Calculated properties

* Ga2S2Te (010) surface (space group Cc, No. 9), 13.9 Å thick film: LDA (remark: doubtful: it includes the strain energy of another functional's geometry) surface energy per unit area 0.63 J/m^2
* MnCo2Al (space group Fm-3m), Cu substituting for Co, 12.5% Cu: LDA DOS within ~0.4 eV of EF 0.654 states/eV per atom, spin polarization P close to the Fermi level 49.45 %, total spin magnetic moment of the cell 16.27 μB, maximum spin magnetic moment on a single atom 2.593 μB
* Mn2IrRhCo2Al2 (space group P-4m2, No. 115), Ru_Ir, site fraction 1/4: PBEsol substitution energy E_sub 0.60 eV
* MgIr2Sn2 (11-20) surface (space group P-3m1, No. 164), 8.9 Å thick film: r2SCAN+SOC electron work function 4.38 eV